Calculated properties

CrMo3Nb4(110) slab (space group P4/mmm), 6.7 Å slab by r²SCAN (remark: doubtful) → density of states N(E) averaged over approximately E_F ± 0.2 eV 0.971 states/eV per atom, spin polarization near the Fermi level 6.93 %
HfNiSiGe (space group Pm) by PBEsol → calculated energy gap 0.0 eV
Ti2TaGe2 (space group P4/mbm), neutral Ti vacancy, 30-atom cell, from the pure elements by r²SCAN → formation energy E_f 3.3 eV
PdNb2(100) slab (space group I4/mcm), 9.5 Å slab by PBEsol → density of states N(E) averaged over approximately E_F ± 0.2 eV 1.156 states/eV per atom